Calculated properties

With r2SCAN meta-GGA, we obtain for Sc9AlIn2N12 in C2/m (remark: doubtful: it includes the strain energy of another functional's geometry) an energy relative to the composition-weighted average of Sc3InN4 and Sc3AlN4 in their R-3m forms of 12.03 meV atom⁻¹.